First-principles data

1. Zr2Ti5Co2Rh (P4/mbm): r2SCAN ε″ (interband, 3 eV) 21, ε″ (interband, 5 eV) 9.3
2. Sr2Zn3In6 (P-62m): r2SCAN ε″ (interband, 3 eV) 16, ε″ (interband, 5 eV) 3.1
3. Sc2Ni2Zn (P4/mbm): r2SCAN ε″ (interband, 0.5 eV) 118, ε″ (interband, 0.75 eV) 49, ε″ (interband, 1 eV) 38, ε″ (interband, 1.25 eV) 32, ε″ (interband, 1.5 eV) 27, ε″ (interband, 2 eV) 17
4. DyZnGa (P6_3/mmc): r2SCAN ε″ (interband, 3 eV) 11, ε″ (interband, 5 eV) 10